rev-vdW-DF2 on r²SCAN+rVV10 geometries predicts that the reaction Si-O + HF → Si-F + H-O of one molecule with one Si-O bond in OSG network (SiCOH) of composition Si30C10O55H30 with a third as many CH3 groups as silicon atoms (at one 1.63 Å bond picked for a low transition state, with the attacked Si bonded to 4 O, and the leaving O to 2 Si at an angle of 127° to the bond) (remark: barely checked against measurements; the glass is a bond-switching model; probably about 0.2 eV too low, to judge by coupled cluster on molecules) has a ΔE‡ (relative to the separated gas molecule and glass) of 0.61 eV and an activation energy relative to the molecule's lowest-energy state next to the bond of 1.13 eV.

DFT (PBEsol) gives the band of the Hf-O stretch of OH bonded to Hf (the higher in wavenumber of 2 such; one mode per cell) at the reacting site after the step Hf-O-H* + SiCl4 → Hf-O-SiCl3* + HCl (earlier: HfCl4 binds at O-H and loses Cl as HCl, then H2O replaces the grafted group's Cl with OH, releasing HCl (three times)) on Q³ α-cristobalite SiO2(101) surface (4.9 SiOH nm⁻²) (1.6 nm² cell) (remark: not checked against measurements; a dipole slope is far from the other methods'; the product may have lower forms; rough, from few k-points) an IR band intensity per simulation cell (sum over both field directions parallel to the surface) of 82 km/mol.

DFT (r2SCAN) gives an O atom (bonded to 2 Ga and 2 Zn at 1.84 to 2.10 Å) in a-InGaZnO (In:Ga:Zn = 1:1:4) (defect-free, quenched sample 3) (remark: such values missed their lab check; a learned potential made the glass) a ¹⁷O C_Q of 2.24 MHz and a quadrupolar asymmetry of 0.88.

HISS gives Cl_i in amorphous InGaZnO4 generated with a cooling rate of 270 K/ps (at a site where it rests at charge -1 as a chloride ion, with Cl bonded to In at 2.48 Å, In at 2.90 Å, Fermi level at the conduction band minimum, against ½Cl2) (remark: a learned potential made the glass; not checked against measurements; one site in one model) an energy required to form the defect in charge state -1 of -2.09 eV.

r²SCAN+rVV10 predicts that Ti-doped polar orthorhombic ZrO2 (Pca2₁) with Ti on 3.12% of cation sites (stress-free, one quasi-random Zr31TiO64 cell) has an average low-frequency dielectric constant at constant strain of 26.3, an εa at fixed strain (static, long axis) of 22.2, an ε22(0), electronic plus ionic, at fixed strain of 28.4 and an εcc(0) at fixed strain, c being the polar axis of 28.4.

PBE0-D3(BJ) on r²SCAN+rVV10 geometries gives the reaction Si-N + H2O → Si-OH + H-N of one molecule with one Si-N bond in non-crystalline Hf2Si2O5N2 (at one 1.7 Å bond picked as typical, with the attacked Si bonded to 2 O and 2 N, and the leaving N to 3 Si at angles of 122° and 123° to the bond) (remark: barely checked against measurements; a learned potential made the glass; other bonds change too; probably about 0.2 eV too low, to judge by coupled cluster on molecules; the search is unsure in glasses with a metal; the highest of 2 saddles; includes the molecule's move from another atom, where it may react more easily; the attacked bond doesn't fully break; a higher saddle may lie on the way) an activation energy relative to the molecule's lowest-energy state next to the bond of 2.74 eV.

HSE06-D3(BJ)//r²SCAN+rVV10 gives the etch step (*Si)GeH2F → *SiF + GeH2(g) (GeH2 leaving) on (111)-oriented silicon in which every top surface atom carries one H atom (1.15 nm² cell) (remark: r2SCAN+rVV10 missed its lab check on desorption) an energy change on reaction to the separated products of 1.75 eV.

hybrid DFT (HSE06) predicts that the Zr_Al defect in Al7 B1 N8 in #8 (an ordered alloy, on the 4b site with 4 N neighbours at a mean 1.90 Å) (remark: less sure for a partly filled d or f shell; a charge may not be stable; the carriers may be the host's own; the host's gap may be too narrow; this method missed its lab check) has a (−1/−3) transition level above the valence band of 5.00 eV and a (−1/−3) transition level below the conduction band of 0.05 eV.

scalar-relativistic CCSD(T) gives a neutral Si atom interacting with a neutral Xe atom in vacuum (lowest electronic state found, relative to the separate atoms) (remark: not checked against measurements) an interaction energy at a separation of 1 Å of 146.8 eV, an interaction energy at a separation of 1.1 Å of 103.5 eV, an interaction energy at a separation of 1.2 Å of 73.69 eV, an interaction energy at a separation of 1.3 Å of 52.33 eV, an interaction energy at a separation of 1.4 Å of 36.85 eV and an interaction energy at a separation of 1.5 Å of 25.73 eV.

HSE06-D3(BJ)//r²SCAN+rVV10 predicts that the ligand transfer F* + AlCl(CH3)2 → Cl* + AlF(CH3)2, which hands Cl to a top Zn atom (originally bonded to 5 F) on (110) surface of ZnF2 (1.65 nm² cell) (remark: not checked against measurements; the product has a lower form) has a reaction energy from the separated reactants to the separated products of 0.15 eV and a desorption energy of the gaseous reaction product of 1.74 eV.

r²SCAN + defect scattering theory gives the Mo_Ti defect in TiSi2 (titanium silicide) in #70 (with a the shortest axis and c the longest) (remark: not checked against measurements) a direction-averaged residual resistivity per atomic percent in the dilute limit of 7.12 μΩ cm per at.%, a dρ_0,a/dc (c → 0) of 6.82 μΩ cm per at.%, a residual resistivity increase per at.% of defects along [010], dilute limit of 7.00 μΩ cm per at.% and a specific residual resistivity along the c axis (dilute limit) of 7.53 μΩ cm per at.%.

DFT (r2SCAN) gives interstitial Pd (Pd_i) diffusion in wurtzite GaN (path: the lowest for long-range travel within one plane, charge 0) (remark: it may have changed its form; not checked against measurements) a diffusion barrier at -1.5% volume change under isotropic (hydrostatic) strain of 0.694 eV, a diffusion barrier at -2% equibiaxial strain in the (001) plane of 0.560 eV and a lowest migration barrier over all orientations with uniaxial stress along [100] giving +1% strain of 0.753 eV.

ωB97M-V/SMD//B3LYP-D4 gives the aqueous cleavage of the Si-Ge bond of Si(OSiH3)3-GeH3 (a cluster model of SiGe under its native oxide) by OH⁻ (3 further explicit waters, etchant at 1 mol/L, associative path) (remark: this method missed its lab check) a ΔG of the product complex vs. separated reactants (25 °C) of -117.3 kJ mol⁻¹.

PBEsol on r²SCAN+rVV10 geometries gives a substrate-free ZrO2 film 6 cation layers thick, cut parallel to the (110) plane of the tetragonal P42/nmc crystal (indexed on a 3.6 × 3.6 × 5.2 Å cell, with 1 H2O taken up on each face per 26 Å² cell) (remark: not checked against measurements; it may have no barrier to the lower form; only metastable) a ΔE vs. bulk m-phase (P21/c) and free H2O at 0 K of 279.5 meV per cation.

harmonic transition-state theory on RPBE//rev-vdW-DF2 predicts that the reaction CH3OH* → CH2OH* + H* on Rh(111) precovered with 6.0 CO per nm² (1.01 nm² cell) (remark: any barrier to entering the layer is left out) has a decadic logarithm of the reactive sticking coefficient at 300 °C in the absence of blocking by the layer of -9.3.

ωB97M(2) with measured sublimation enthalpies and rev-vdW-DF2's formation energy of the solid gives the reaction Co(acac)3(g) + 9/2 SiH2I2(g) → CoSi2(s) + 5/2 SiI2(g) + 9/2 C2H2(g) + 6 CO(g) + 21/2 H2(g) + 4 I(g) (acac: acetylacetonate) (remark: the same calculation in ωB97M-V missed its lab check) a reaction enthalpy at 298 K of 25.85 eV.

r²SCAN+rVV10 predicts that the etch reaction Co(s) + 4 CO(g) → Co(CO)4(g) of bulk Co crystal in P63/mmc has an overall reaction energy per removed atom of -2.29 eV.

rev-vdW-DF2 predicts that the reaction Nb(CH3)3Cl2* + SiI3* → Nb(CH3)3Cl* + SiClI3* on Si-terminated NbSi2(10-12) (remark: this method puts whole depositions too far uphill) has a ΔrE for separately adsorbed species of 0.83 eV.

ωB97X-D3(BJ) predicts that gaseous Ir(MeCp)2⁺ (singlet, cation of: bis(methylcyclopentadienyl)iridium) has a zero-point vibrational energy of 6.229 eV.

r²SCAN with HSE06 band edges gives the Sn_Si defect in 3C-SiC in #216 (with the pure elements as reservoirs) (remark: not checked against measurements) a ΔHf (EF = E_VBM + Eg/2) of 3.04 eV and an equilibrium charge state for a mid-gap Fermi level of 0.00 e.

HSE06 on r²SCAN geometries gives an O atom (bonded to 1 In, 1 Ga and 2 Zn; 3.29 Å from the defect) at an O vacancy holding one H (charge +1; as H on metal; the missing O was bonded to 1 In and 3 Zn; nearest metals Zn at 1.8 Å, In at 2.1 Å, Zn at 2.4 Å, Zn at 2.4 Å and In at 3.6 Å) in amorphous In-Ga-Zn oxide (In:Ga:Zn = 5:1:6) (remark: such values missed their lab check; a learned potential made the glass) a ¹⁷O C_Q of -3.32 MHz.

r²SCAN+rVV10 predicts that Sr4Ti3O10 in the Ruddlesden-Popper structure with 4 substitutional Ca on the Sr sublattice per 2-formula-unit cell (lowest arrangement found, stress-free, space group Aea2) (remark: not checked against measurements; the Ruddlesden-Popper cell can't hold tilts that may lower it) has a maximum O displacement from the ideal position of 0.37 Å.

RPBE//rev-vdW-DF2 gives CN adsorbed on Ru(10-11) (0.93 nm² cell) a mean formation energy per adsorbate at 9.7 per nm², referenced to CH4(g), NH3(g) and H2(g) of 2.76 eV and a mean formation energy per adsorbate at 10.8 per nm², referenced to CH4(g), NH3(g) and H2(g) of 2.97 eV.

r²SCAN+rVV10 gives bis(diethylamino)silane adsorbed on a full inhibitor layer of butanethiol (bound by BuSH → C4H9S* + ½ H2; 5.9 per nm²) on bare Mo(110) (1.54 nm² cell) a shortest H···H distance between the molecule and an inhibitor of 2.22 Å, a precursor Si height above the top non-hydrogen atom of the undisturbed layer of 3.2 Å and a Bader net charge of the adsorbate of 0.01 e.